DFT results

With r2SCAN, we obtain for an O atom (bonded to 2 In and 1 Zn; 3.98 Å from the defect) at an O vacancy (charge +2; the missing O was bonded to 2 In, 1 Ga and 1 Zn; nearest metals Ga at 2.1 Å, In at 2.2 Å, In at 2.7 Å, Zn at 2.9 Å and Ga at 3.1 Å) in amorphous InGaZnO4 of low density (4.75 g/cm³) (remark: such values missed their lab check; a learned potential made the glass; includes a lasting rearrangement of the glass) a nuclear quadrupole coupling constant C_Q of ¹⁷O of 5.09 MHz and an electric field gradient asymmetry parameter of 0.33.